clean Cu(111), ordered monolayer of the alkyne C6H10 (R-C≡CH → RCC* + ½ H2, R = butyl), areal density 5.21 nm⁻², 2-molecule supercell by r2SCAN+rVV10 on rev-vdW-DF2 geometries (remark: not checked against measurements) -> reaction energy per molecule relative to the uncoated surface and gas-phase molecules (negative = favorable) -1.20 eV, work function of the bare surface 4.95 eV
gas-phase dissociation AlH(NMe2) → AlH + NMe2 by CCSD(T)//ωB97X-D3(BJ) (remark: not checked against measurements) -> ΔE$_{diss}$(0 K) 2.51 eV
the reaction chain-C6* → CCCC* + C2* on Si-terminated TaSi2(10-12), chain-C6: a chain of bare carbon atoms by RPBE//rev-vdW-DF2 (remark: not checked against measurements) -> reaction energy with each species adsorbed separately 0.03 eV
Si(111) with one H bonded to every outermost Si atom, etch step (*Si)GeCl3 + Cl(g) → *Si• + GeCl4(g) (Cl• breaking the last Ge-Si back bond, from the Ge side), 1.15 nm² supercell by HSE06-D3(BJ)//r2SCAN+rVV10 with a ωB97M-V cluster correction (remark: r2SCAN+rVV10 missed its lab check on barriers; semilocal DFT tends to lower or remove radicals' barriers; the saddle covers only a later part of the step; without the halogen atom's spin-orbit coupling) -> transition state energy with respect to the separated reactants -0.32 eV
V_O + S near the interface of a-Al$_{2}$O$_{3}$ on bixbyite In$_{2}$O$_{3}$(001), d$_{int}$ = 0.1 Å (in a-Al$_{2}$O$_{3}$, from interface #1) by TASK (remark: one site in one model; the same calculation in HSE06 missed its lab check) -> position of the +2/0 defect level above the bixbyite In$_{2}$O$_{3}$ valence band maximum 0.86 eV
cubic aluminium phosphide, As at the P position, uncharged by HSE -> direction-independent on-site spring constant k of arsenic 12.3 eV/Å²
Pt (single atom) / free-standing pristine 1L 1T-HfSe$_{2}$ by r2SCAN+rVV10 (remark: this method missed its lab check; may not be converged) -> depth of the deepest binding site below the free-atom energy (positive if bound) 4.57 eV, transition-state energy relative to the isolated atom, for passage through the sheet -3.20 eV, E$_{f}$ at the lowest-energy site (μ_Pt = bulk Pt) 1.54 eV, E$_{f}$ of the penetration transition state (μ_Pt = bulk Pt) 2.91 eV
reaction ZrHF$_{3}$(g) + e⁻ → ZrF$_{3}$⁺(g) + H⁻(g) + e⁻ by ωB97M-V//ωB97X-D3(BJ) (remark: not checked against measurements) -> thermochemical threshold at 0 K 10.28 eV
amorphous phase of In-Ga-Zn-O with 10:1:1 cation stoichiometry, O atom (neighbours Ga at 1.86 Å (which has 4 O), In at 2.06 Å (5 O), In at 2.17 Å (3 O); 3.22 Å from the defect) at an O vacancy (charge 0; the missing O was bonded to 3 In; nearest metals In at 1.4 Å, In at 2.1 Å, In at 2.2 Å, In at 3.2 Å and In at 3.6 Å), spectral broadening 1 eV, measured ZnO peak used as the energy calibration standard by r2SCAN with half a core hole (remark: not checked against measurements; a learned potential made the glass) -> σ$_{peak}$ (O K-edge absorption, 1st of 4 peaks) 1.08 Mb, maximum cross-section σ$_{max}$ of O K-edge absorption peak 2 of 4 0.83 Mb, σ$_{peak}$ (O K-edge XAS, peak 3 of 4) 0.79 Mb, peak absorption cross section σ$_{peak}$ at the oxygen K edge (4th peak out of 4) 0.77 Mb
gaseous WCp(CO)2(NO), name: dicarbonyl(cyclopentadienyl)(nitrosyl)tungsten by ωB97X-D3(BJ) -> charge on the W atom from Hirshfeld population analysis (HPA) 0.21 e, total Hirshfeld charge of the cyclopentadienyl group 0.09 e, net charge on each carbonyl ligand from Hirshfeld population analysis -0.05 e, Hirshfeld charge on the nitrosyl ligand -0.19 e
gaseous Fe(CO)4(NCMe), name: (acetonitrile)tetracarbonyliron by ωB97M-V without VV10//ωB97X-D3(BJ) -> electric dipole moment 7.05 D
tetragonal (P42/nmc) ZrO2 with Y on 6.25% of the cation sites, Gd on 6.25% of the cation sites and compensating vacancies on 3.12% of the O sites, stress-free, one quasi-random Zr28Y2Gd2O62 cell by r²SCAN (remark: not checked against measurements; the tetragonal cell is distorted, and is tetragonal only on average) -> average high-frequency dielectric constant ε$_{∞}$ 4.92
C interstitial near the SiO$_{2}$/4H-SiC(1$\bar{1}$00) interface, in amorphous SiO$_{2}$, 5.7 Å from interface 1, coordinated by 1 O and 1 Si in charge state +2 and by 1 O and 2 Si in charge state -2 by HISS (remark: one site in one model; includes a wider rearrangement of the stack; the defect moves or rebonds away from this site; the same calculation in HSE06 missed its lab check) -> effective Hubbard correlation energy U of the defect at charge -1 1.00 eV
O_i in a-In-Ga-Zn-O (In:Ga:Zn = 1:1:4), charge 0, as a peroxide ion, with O bonded to Zn at 2.00 Å, In at 2.23 Å, and O bonded to Zn at 1.97 Å, Zn at 1.98 Å by r²SCAN (remark: a learned potential made the glass) -> oxygen–oxygen bond length 1.491 angstrom, highest defect-mode frequency in the harmonic, fixed-host approximation 861 1/cm, mean Bader charge on those oxygen atoms -0.71 e
substitutional N on the O site in amorphous In-Ga-O (In:Ga = 1:2), O site, d(Ga–O) = 1.94, 1.97 Å and d(In–O) = 2.19 Å in the defect-free cell by DD-PBE0 (remark: a learned potential made the glass; not checked against measurements, and a related check on crystals missed; a single hole may be bound too weakly; one site in one model) -> (1+/0) thermodynamic transition level below the conduction band edge 1.66 eV, (0/1−) thermodynamic transition level below the conduction band edge 1.16 eV, (1+/0) thermodynamic transition level above the valence band edge 2.34 eV, (0/1−) thermodynamic transition level above the valence band edge 2.83 eV
bare TiN(100), inhibitor layer of methanesulfonic acid (bound by MeSO3H → CH3SO3* + ½ H2), 1.78 nm² cell, 0.6 molecules per nm² by r2SCAN+rVV10 -> average O-Ti bond length to the surface 2.15 angstrom, average Bader charge on each molecule's largest adsorbed fragment -0.82 e, difference in cell dipole moment, inhibited minus uninhibited surface (positive if its positive end points outward) -0.04 e Å
bixbyite indium sesquioxide [No. 206], O self-interstitial paired with an O self-interstitial, charge +1, spin 1/2, about C1 symmetry, nucleus: In with 5 O at 2.06 to 2.20 Å, 3.02 Å from the atom with the most spin by HSE (remark: the isotropic part lacks core polarization) -> isotropic hyperfine coupling constant a$_{iso}$ for ¹¹⁵In -30.8 MHz, ¹¹⁵In dipolar hyperfine coupling T (A∥ = A$_{iso}$ + 2T) 2.61 MHz
CoAl [Pm-3m], free-standing 0.64 nm diameter [111] nanowire, 14 atoms per repeat, as Al7Co7 by GGA-PBEsol (remark: a lower magnetic state may have been missed) -> electronic density of states at the Fermi energy, N(E$_{F}$) 0.700 states/(eV atom)
cubic yttrium(III) oxide, Ni at the Y position, lowest formation energy configuration for each q by HSEsol (remark: not checked against measurements) -> (1+/0) thermodynamic transition level above the valence band edge 1.28 eV, pressure coefficient of the (+1/0) transition level relative to the valence band maximum 34 meV/GPa, pressure derivative of the (+1/0) level depth below the conduction-band minimum -7 meV/GPa
reaction CNH2* → NH2* + C* on N-terminated ε-TaN(10-11) by r2SCAN+rVV10//rev-vdW-DF2 (remark: not checked against measurements) -> reaction energy with each species adsorbed separately -0.74 eV
gaseous Al(CH3CH(CH3)O)I2 by PBE0-D3(BJ) -> central Al to ligand O bond distance 1.669 angstrom, shortest bond length from the central Al to a ligand I atom 2.446 angstrom, longest Al-I bond length from the central atom to a ligand 2.46 angstrom, IAO atomic charge at the Al centre 0.82 e, Bader partial charge on the central aluminum atom 2.30 e
180° domain wall on (100) in polar orthorhombic (Pca21) ZrO$_{2}$, with the tetragonal pattern reversed and the polar layers in register, strained across the polar axis by 0% along a and -1.5% along b by GGA-PBEsol (remark: not checked against measurements) -> areal energy density of the domain wall 196 mJ/m², barrier for the whole wall to move one step with oxygen crossing the cation plane 32.5 mJ/m², ΔP across the wall, with O crossing the cation plane 130.5 μC/cm²
tetragonal (P42/nmc) HfO2 with Y on 12.5% of the cation sites and compensating vacancies on 3.12% of the O sites, clamped to the polar phase's (001) plane at 0% biaxial strain, in its own lowest orientation, one quasi-random Hf28Y4O62 cell by GGA-PBEsol (remark: not checked against measurements; the tetragonal cell is distorted, and is tetragonal only on average) -> smallest pseudocubic lattice constant 5.055 angstrom, middle pseudocubic lattice parameter 5.098 angstrom, longest pseudocubic lattice constant 5.239 angstrom
amorphous indium zinc oxide (In:Zn = 1:5) with self-trapped holes forming a peroxide defect of charge +2, Fermi level at the conduction band minimum, against the perfect film by HSE (remark: a learned potential made the glass; not checked against measurements, and a related check on crystals missed) -> standard deviation over sites at the top of the valence band of the formation energy (charge +2) 0.39 eV
transition state of the gas-phase oxidative addition WCp2 + SiH2Cl2 → WH(SiHCl2)Cp2, on the triplet surface by ωB97X-D3(BJ) -> interatomic distance R(Si-H) of the cleaving bond 1.68 angstrom, order of the breaking silicon-hydrogen bond from Mayer analysis 0.52, d(W–Si) of the forming bond 2.51 angstrom, Mayer bond order (MBO) of the W–Si bond being formed 0.74, d(W–H) of the forming bond 2.00 angstrom, Mayer bond order (MBO) of the W–H bond being formed 0.36
rhodium silicide (RhSi) [No. 62], N bound to the Si vacancy, 2 Si and 3 Rh around the nitrogen atom by r²SCAN (remark: not checked against measurements) -> E$_{b}$ of interstitial N to the vacancy (no ZPE, E$_{b}$ > 0 for attraction) 1.10 eV, binding energy E$_{b}$ between the vacancy and the N interstitial (zero-point vibrations included, positive if binding is favourable) 1.14 eV
Si–Si bond breaking by NH$_{3}$ attack on Si(SiH$_{3}$)F$_{2}$-SiH$_{3}$ in water (cluster model for Si), 3 extra explicit H2O, [etchant] = 1 M, associative pathway by ωB97M-V/SMD//B3LYP-D4 (remark: this method missed its lab check; the change with temperature is unreliable) -> largest free energy barrier at 80 °C measured from the reactants or any preceding on- or off-pathway minimum 108.3 kJ mol⁻¹, log10 of the pseudo-first-order Eyring rate constant per bond in s⁻¹ at 80 °C and 1 mol/L etchant -3.2
clean GaAs(110) surface, C atom (bonded to 2 H, O and C) of intact adsorbed EtOH, at a coverage of 0.74/nm² by r2SCAN on r2SCAN+rVV10 geometries (remark: less sure, as electrons probably drifted into a level that the hole pulls down) -> q$_{Bader}$(C) with the core hole (hole charge included) -0.61 e, core-hole-induced increase in the adsorbate's Bader electron count (overestimates CT) 0.18
Ge2 Ni2 Y1 [No. 139], structure optimized with r2SCAN by HSE -> Sharvin conductance per unit area through the (001) plane 0.763 ×10¹⁵ S/m², Sharvin conductance per unit area through the (100) plane 0.626 ×10¹⁵ S/m², Sharvin conductance per unit area through the (110) plane 0.606 ×10¹⁵ S/m², Sharvin conductance per unit area through the (101) plane 0.670 ×10¹⁵ S/m², Sharvin conductance per unit area through the (111) plane 0.630 ×10¹⁵ S/m²
the reaction Al(C2H5)3I* + Cu* → Al(C2H5)2I* + Cu(C2H5)* on Al-terminated θ-CuAl2(001) by harmonic transition-state theory on RPBE//rev-vdW-DF2 (remark: the saddle is only one stage's, and another may be higher; DFT didn't follow the whole path; further bonds break past the saddle) -> 300 °C reverse rate constant per site at unit coverages, log10(k/s⁻¹) 2.0
Al(CH$_{3}$)$_{3}$F* + MoF$_{5}$* → Al(CH$_{3}$)$_{2}$F* + Mo(CH$_{3}$)F$_{5}$* on Mo(110) by harmonic transition-state theory on optB88-vdW//rev-vdW-DF2 (remark: the same calculation in rev-vdW-DF2 missed its lab check on barriers; the barrier may be far too high, as the path may not begin at the reactant's lowest pose; only an estimate, as no saddle converged; a reactant or product has no intact minimum) -> lg(k$_{f}$/s⁻¹) at 200 °C, site-normalised, unit coverages -6.8, lg(k$_{f}$/s⁻¹) at 300 °C, site-normalised, unit coverages -3.6, lg(k$_{f}$/s⁻¹) at 400 °C, site-normalised, unit coverages -1.3
boron in place of an tantalum atom in amorphous Ru$_{50}$Ta$_{50}$, arithmetic mean over sites by PBEsol on r2SCAN geometries (remark: not checked against measurements; a learned potential made the glass; some hops differ from the host atom's; only 1 site gave a value; sites were chosen for an easy hop of the host's atom) -> binding energy to a neighboring Ta vacancy (positive = attractive) 0.32 eV